Simulation summary

According to r²SCAN+rVV10, one Ne atom in H$_{12}$Si$_{108}$ model of a-Si:H with 10% H (most stable location in one simulation box, center-to-nearest-atom distance in undisturbed glass: 2.24 Å, shortest contact: Ne···H 2.36 Å) (remark: not checked against measurements; a learned potential made the glass) has an energy of solution from the gas phase (negative if energetically favourable) of -0.05 eV and a ZPE correction to the solution energy of 0.02 eV. According to rev-vdW-DF2 on r²SCAN+rVV10 geometries, one triplet O2 molecule in hydrogenated amorphous silicon carbonitride (SiCN:H) with 39% H (modelled as Si36N22C28H54) (at one cell's lowest site, centred 2.19 Å from the nearest atom of the undisturbed glass, closest contact O to H 2.48 Å) (remark: not checked against measurements; the glass is a bond-switching model; the search can miss sites where the gas takes an electron or reacts) has an energy of solution from the gas phase (negative if energetically favourable) of -0.18 eV. According to PBEsol on r²SCAN geometries, Ag$_\text{C}$ in hexagonal AlCTi$_2$ (P6$_3$/mmc, #194) (remark: not checked against measurements) has a defect formation energy of dissolved Ag, carbon chemical potential from diamond, Ag from its bulk of 4.33 eV. According to PBEsol on r²SCAN geometries, an additional zinc atom in the amorphous TiO$_2$ matrix (charge state q = +2, electron chemical potential at midgap, average over the cells' most stable sites) (remark: not checked against measurements; a learned potential made the glass) has an incorporation energy with respect to bulk Zn of -2.34 eV and an E$_{sol}$ (ref. free Zn atom) of -3.93 eV. At the RPBE on r²SCAN geometries level, Rh$_\text{Ni}$ in cubic AlNi (Pm-3m, #221) (remark: not checked against measurements) shows a solution energy of Rh relative to bulk Rh and bulk Ni of -0.63 eV. At the PBE0-D3(BJ) on r²SCAN+rVV10 geometries level, one HCl molecule in a-SiCN:H with 21 at.% H (modeled as Si$_{46}$N$_{32}$C$_{26}$H$_{28}$) (most stable location in one simulation box, center-to-nearest-atom distance in undisturbed glass: 2.68 Å, shortest contact: H···N 1.68 Å) (remark: not checked against measurements; the glass is a bond-switching model; for the intact gas, which may also react with the glass) shows an energy of solution from the gas phase (negative if energetically favourable) of -0.60 eV. At the r2SCAN level, Cl$_\text{i}$ in cubic Pd (Fm-3m, #225) (minimum-energy position, CN = 6 (Cl–Pd), via dissociation of HCl into dissolved Cl and free H$_2$) (remark: not checked against measurements; run without spin, though r2SCAN would give the crystal moments) shows a heat of solution without zero-point correction of 4.07 eV and a dissolution energy including zero-point vibrational energy of 4.08 eV. According to PBEsol on rescaled r²SCAN geometries, one Cl atom captured by the Al monovacancy in cubic Al$_3$Sc (Pm-3m, #221) (Cl uptake from HCl with H$_2$ evolution, at a site bordered by 8 Al and 4 Sc, counting the cost of creating the vacancy by moving one Al to its elemental phase) (remark: not checked against measurements) has a heat of solution without zero-point correction of 2.17 eV and a solution energy including r2SCAN zero-point energy of 2.14 eV. At the optB86b-vdW on r²SCAN geometries level, Co$_\text{Ni}$ in orthorhombic NiSi (Pnma, #62) (rich conditions defined by equilibrium with the elemental solids or by vacancy formation energies falling to zero, other intermetallic or compound phases disregarded) (remark: not checked against measurements) shows a defect formation energy of dissolved Co, Ni-rich chemical potentials, bulk Co reference of -0.22 eV and a defect formation energy of dissolved Co, Si-rich chemical potentials, bulk Co reference of -1.20 eV. According to PBE0-D3(BJ) on r²SCAN+rVV10 geometries, one Ne atom in glassy Si$_3$N$_4$ (most stable location in one simulation box, center-to-nearest-atom distance in undisturbed glass: 2.43 Å, shortest contact: Ne···N 2.50 Å) (remark: not checked against measurements; a learned potential made the glass) has an energy of solution from the gas phase (negative if energetically favourable) of 0.38 eV. At the RPBE on rescaled r²SCAN geometries level, F bound to a monovacancy in cubic Pt (Fm-3m, #225) (F coordination: 12 Pt, incl. E$_f$(vacancy), F source: HF, H$_2$ released) (remark: not checked against measurements; run without spin, though r2SCAN would give the crystal moments) shows a heat of solution without zero-point correction of 3.37 eV and a solution energy including r2SCAN zero-point energy of 3.28 eV. According to RPBE on rescaled r²SCAN geometries, interstitial H in Zr (P63/mmc) (most stable site, H taken from H2 gas) has a heat of solution without zero-point correction of -0.33 eV and a solution energy including r2SCAN zero-point energy of -0.24 eV.